Simulation summary

We ran r2SCAN+rVV10 on Ge substituting for Ga (site 1 of 2) in InGaAlP3 [Pm] (1 in 4) (remark: doubtful) and found that its cell spin magnetic moment is 0.311 μ_B and its max. atomic spin moment ms is 0.050 μ_B.
We ran PBEsol on CsCl-type RhAl and found that its bulk modulus B is 213 GPa.
We ran TM on Au8In2Ge [Immm, #71] and found that its computed bandgap is 0.00 eV.
We ran r2SCAN+rVV10 on the (100) surface of Ti4CoCu3 [I4mm, #107] (film thickness 4.3 Å) and found that its specific surface energy is 2.07 J/m².
We ran AM05 on the (110) surface of YScN2 [I41/amd, #141] (film thickness 6.6 Å) and found that its ionization energy is 2.76 eV.
We ran r2SCAN on the (010) surface of YScMn2CSi2 [Cm, #8] (film thickness 9.2 Å) and found that its specific surface energy is 1.98 J/m².
When a (111) slab of MoO2 (approx. thickness 8 Å, Se instead of the outermost O) is calculated with PBEsol, the average nearest-neighbor distance ⟨dNN⟩ is 2.190 Å, the thickness d from the bottommost to the topmost atom is 8.811 Å and the nearest-neighbour distance from a substitution site to the rest of the slab is 2.598 Å.
When the (100) surface of WRh [Pmma, #51] (film thickness 13.2 Å) is calculated with PBEsol, the average DOS within approximately ±0.2 eV of the Fermi level is 0.751 states/eV per atom.
We ran MACE-MPA-0 (machine-learned potential) on ordered Sc2In0.5Al0.5 [P-6m2, #187] and found that its elastic tensor component C44 is 50.99 GPa, its VRH Poisson's ratio is 0.219, its vL (polycrystal) is 5.738 km/s, its polycrystalline shear wave velocity is 3.443 km/s and its Debye temperature from elastic wave velocities is 402.4 K.
When the (10-10) surface of Ni2InGa2 [P-3m1, #164] (film thickness 11.0 Å) is calculated with WC (remark: doubtful: it includes the strain energy of another functional's geometry), the specific surface energy is 1.58 J/m².
We ran SOGGA11-X on a neutral S vacancy (site 5 of 5) in Cd5Zn3S7Te [Cm] (32-atom cell) and found that its computed widest DOS gap near the Fermi level EF is 3.289 eV and its computed energy gap between occupied and unoccupied states is 3.289 eV.
We ran HSE06 on the (11-20) surface of CaZrO3 [R3c] (11.3 Å film) and found that its ionization energy is 6.89 eV.
When NaAgIn2Te4 [I-42m] is calculated with r2SCAN+rVV10, the V/N is 35.3 A^3/atom.
We ran HISS on Nb7Mo [P4/mmm, #123] and found that its average DOS within approximately ±0.4 eV of the Fermi level is 1.053 states/eV per atom.
When PtSnV2Se8 [C2/m, #12] is calculated with HSE06+D3(BJ), the magnetization M is 0.22 Bohr magnetons per atom.
We ran PET-OMat-S (machine-learned potential) on the point defect V_Ni[0] (11-fold site) in Ni5GeSi [P4/mmm, #123] (vs. pure elements, 28 atoms/cell) and found that its defect formation enthalpy ΔHf is 1.19 eV.
We ran LDA on Sc2SbSe [P-6m2] and found that its computed bandgap is 0.00 eV.
When the point defect Ti_Ca in CaZnPtGe2 [I-4m2, #119] (1-in-5 replacement) is calculated with HSE06, the average DOS within approximately ±0.4 eV of the Fermi level is 0.230 states/eV per atom.
We ran rSCAN on MoN [P63/mmc, #194] and found that its average DOS within approximately ±0.4 eV of the Fermi level is 0.396 states/eV per atom.
When Cd2SnO4 [C2/m, #12] is calculated with HSE06, the enthalpy of formation is -1.28 eV atom⁻¹.
When the (110) surface of NbVFe2 [P4/mmm, #123] (film thickness 5.9 Å) is calculated with PBEsol (remark: doubtful), the magnetization M is 0.34 Bohr magnetons per atom.
We ran PET-OMat-S (machine-learned potential) on the point defect Bi_Sn in GeSi5C5Sn [Pm, #6] (1-in-4 replacement) and found that its substitutional energy is 2.41 eV.
When Cs2MgCl4 [I4/mmm, #139] is calculated with LDA, the elastic tensor component C44 is 4.24 GPa, the VRH Poisson's ratio is 0.335, the vL (polycrystal) is 3.406 km/s, the polycrystalline shear wave velocity is 1.696 km/s and the Debye temperature from elastic wave velocities is 185.2 K.
We ran r2SCAN on the (11-20) surface of AlB3N4 [R3m, #160] (film thickness 6.7 Å) and found that its ionization energy is 5.53 eV.